Calculations on the neutral Hf_Sc defect (site 2 of 4) in HfSc6MgO12 (space group No. 5) (supercell size: 40 atoms, reference: pure elements) with r²SCAN (remark: doubtful: two programs disagree under PBEsol) yield an energy of formation of 1.5 eV.
Calculations on WHf3C4 (space group No. 12) with GGA-PBEsol yield a θ_D from the mean sound velocity of 568.0 K.
Calculations on a sheet of YFBr2 with r2SCAN+rVV10 yield an ionization potential of 7.8 eV.
With OFR2, we obtain for PtPdSe2S2 (space group C2/m) (remark: doubtful: it includes the strain energy of another functional's geometry) a mixing enthalpy with respect to C2/m PtPdS4 and C2/m PtPdSe4 of -0.129 meV per atom.